Formula, Case, Theory, Average length of the stretching bonds [angstrom]
α-cristobalite SiO2(101) with 4.9 single silanols per nm², "band of the O-H stretch of OH bonded to Hf and Si (one mode per cell) at the reacting site before the step Hf-O-H* + Hf(NMe2)4 → Hf-O-Hf(NMe2)3* + HNMe2 (earlier: HfCl4 binds at O-H and loses Cl as HCl, then H2O replaces the grafted group's Cl with OH, releasing HCl (three times)), 1.6 nm² cell", rev-vdW-DF2, 0.979